Calculations on trigonal Ba1 F6 K1 Sc1 [P-31c] with r2SCAN shifted to the HSE06 gap yield a refractive index at 589 nm (across c) of 1.44 and a refractive index at 589 nm (along c) of 1.43.

With r2SCAN shifted to the HSE06 gap, we obtain for tetragonal Ba1 Cl1 H1 [P4/nmm] a refractive index at 589 nm (across c) of 1.87 and a refractive index at 589 nm (along c) of 1.86.

With r2SCAN+rVV10 shifted to the HSE06 gap, we obtain for triclinic C9H8ClNO3 [P-1] a refractive index at 589 nm (at 45° from b) of 1.55, a refractive index at 589 nm (at 35° from a) of 1.83 and a refractive index at 589 nm (at 41° from c) of 2.02.

With r2SCAN+rVV10 shifted to the HSE06 gap, we obtain for orthorhombic Eu1 I3 Tl1 [Cmcm] a refractive index at 589 nm (along a) of 2.13, a refractive index at 589 nm (along b) of 2.08 and a refractive index at 589 nm (along c) of 2.07.